DFT results

Formula  Space group  System  Functional  Remark  Result
α-cristobalite SiO2(101) with 4.9 single silanols per nm²  -  band of the torsion of CH3 bonded to C (mixed with the skeletal bend at N bonded to two C and Si; rock of CH3 bonded to C; one mode per cell) at the reacting site after the step O-SiMe3* + SiH2(NEt2)2 → O-SiH2(NEt2)* + SiMe3(NEt2) (earlier: SiMe3(NMe2) binds at O-H and loses NMe2 as HNMe2), 1.6 nm² cell  GGA-PBEsol  such values missed their lab check in r2SCAN+rVV10; the product may have lower forms; less sure, as it couples to atoms that were held  ω_harm 312 cm⁻¹
Mo(110) (clean)  -  band of the Mo-O stretch of O bonded to C and three Mo (the higher in wavenumber of 2 such; one mode per cell) at the reacting site before the step OMe* → O* + CH3* (earlier: OMe is adsorbed alone), A_cell = 1.1 nm²  r²SCAN+rVV10  such values missed their lab check in r2SCAN+rVV10  ω_harm 383 cm⁻¹; harmonic wavenumber ν̃ of the deuterated analogue (D instead of H) 370 cm⁻¹
Ru(0001) with 0.25 ML of O in hcp hollows, (2×2)  -  gain peak (mostly the antisymmetric deformation of CH3 bonded to N; the 3rd highest in wavenumber of 3 such) in the infrared difference spectrum (after less before, reacting groups only, field normal to the surface, 20 cm-1 line width) of the step Hf(NMe2)4 → Hf(NMe2)3* + NMe2*, A_cell = 1.0 nm²  r²SCAN+rVV10  such values missed their lab check in r2SCAN+rVV10; the product may have lower forms  ω_harm 1442 cm⁻¹
a-InGaZnO₄ surface at a coverage of 6.9 OH/nm²  -  band of the twist of SiH2 bonded to N and O (mixed with the C-C stretch of CH3 bonded to C; one mode per cell) at the reacting site before the step O-SiH2(NHtBu)* + H2O → O-SiH2(OH)* + tBuNH2 (earlier: SiH2(NHtBu)2 binds at O-H and loses NHtBu as tBuNH2), A_cell = 1.2 nm²  rev-vdW-DF2  such values missed their lab check in r2SCAN+rVV10; one small patch, and a learned potential made the glass  ω_harm 782 cm⁻¹
NH₂/NH-terminated β-Si₃N₄(0001) (6.0 NH₂ nm⁻², 6.0 NH nm⁻²)  -  band of the N-H stretch of weakly hydrogen-bonded NH2 bonded to Hf and Si (the lower in wavenumber of 2 such; one mode per cell) at the reacting site after the step N-H* + HfI4 → N-HfI3* + HI, A_cell = 1.5 nm²  GGA-PBEsol  such values missed their lab check in r2SCAN+rVV10; the product may have lower forms  ω_harm 3146 cm⁻¹
otherwise H-terminated Si(110)  -  band of the bend of SiH bonded to three Si (4 modes per cell) beside the reacting site before the step Ge2H6(g) → GeH3* + GeH3* (at two bonded surface atoms (bare Ge and bare Ge)), A_cell = 1.3 nm²  r²SCAN+rVV10  -  intensity-weighted mean harmonic frequency 625 cm⁻¹; harmonic wavenumber ν̃ of the deuterated analogue (D instead of H) 468 cm⁻¹
hexagonal La2O3  P-3m1  Si on La's site next to interstitial O, charge -1, at a 4-fold site of O, C1 but nearly Cs symmetry, local vibrational mode: the 3rd highest of 5  RPBE at r²SCAN's lattice  its lab check passed, but had no case like this; the structure may be metastable in r2SCAN  harmonic vibrational wavenumber 768 cm⁻¹
hydroxylated α-Al₂O₃(0001) (15.3 bridging OH/nm²)  -  band of the Hf-O stretch of O bonded to two Al and Hf (mixed with the Al-O stretch of O bonded to two Al and Hf; one mode per cell) at the reacting site after the step O-HfCl3* + H2O → O-HfCl2(OH)* + HCl (earlier: HfCl4 binds at O-H and loses Cl as HCl), A_cell = 1.4 nm²  r²SCAN+rVV10  such values missed their lab check in r2SCAN+rVV10; the product may have lower forms  ω_harm 772 cm⁻¹; harmonic wavenumber ν̃ of the deuterated analogue (D instead of H) 767 cm⁻¹
wurtzite AlN  P63mc  interstitial H next to interstitial N, charge +1, C1 symmetry, local vibrational mode: the 2nd highest of 4, a bend or wag of H across its bond to N  RPBE at r²SCAN's lattice  -  harmonic vibrational wavenumber 1500 cm⁻¹
a-HfO₂ surface at a coverage of 6.7 OH/nm²  -  band of the O-H stretch of hydrogen-bonded OH bonded to two Hf (the lower in wavenumber of 2 such; one mode per cell) at the reacting site after the step O-HfCl3* + H2O → O-HfCl2(OH)* + HCl (earlier: HfCl4 binds at O-H and loses Cl as HCl), A_cell = 1.2 nm²  GGA-PBEsol  such values missed their lab check in r2SCAN+rVV10; one small patch, and a learned potential made the glass; the product may have lower forms  ω_harm 2286 cm⁻¹
Rh(111) (clean)  -  band of the symmetric Rh-Ti stretch of Ti bonded to two Cl and four Rh (mixed with the symmetric Ti-Cl stretch of Cl bonded to Rh and Ti; one mode per cell) at the reacting site after the step TiCl3* → TiCl2* + Cl* (earlier: TiCl4 dissociates at its bond to Cl), A_cell = 1.0 nm²  GGA-PBEsol  such values missed their lab check in r2SCAN+rVV10; the product may have lower forms  ω_harm 334 cm⁻¹
germanium  -  Si–Si defect pair (Si_{Ge}–Si_{Ge}), at the measured lattice, charge 0, D3d symmetry, local vibrational mode: the 2nd highest of 3, shared by the defect's Si and Si, 2-fold degenerate  RPBE  -  harmonic vibrational frequency (64-site supercell, single k-point) 381 cm⁻¹
gallium(III) nitride  -  As–P defect pair (As_{N}–P_{N}), charge 0, C1 symmetry, local vibrational mode: the highest of 3, mainly a stretch of Ga-P, in a phonon gap  RPBE at r²SCAN's lattice  its lab check passed, but had no case like this  harmonic vibrational wavenumber 488 cm⁻¹
monoclinic zirconium dioxide  P2₁/c, No. 14  Ge–Si defect pair (Ge_{Zr}–Si_{Zr}), charge -2, C1 symmetry, local vibrational mode: the 2nd highest of 3  HSE06 at r²SCAN's lattice  its lab check passed, but had no case like this; the structure may be metastable in r2SCAN  harmonic vibrational wavenumber 921 cm⁻¹
hexagonal boron nitride  -  Al–C defect pair (Al_{B}–C_{B}), at the measured lattice, charge -1, C1 symmetry, local vibrational mode: the only one  GGA-PBEsol  the defect's name may not fit its relaxed structure; may lie within the host's longitudinal optical band  harmonic vibrational wavenumber 1541 cm⁻¹